Calculated properties

| Formula | Case | Functional | Remark | Stable charge across the gap of β-Ga2O3 [e] |
|---|---|---|---|---|
| an O vacancy near the interface of amorphous Al2O3 on β-Ga2O3(-201) | 5.0 Å into the amorphous Al2O3 from interface 1, at a site bonded to 3 Al | HSE06 | one site in one model; shallow levels aren't counted; a lower structure may be missing | 2 |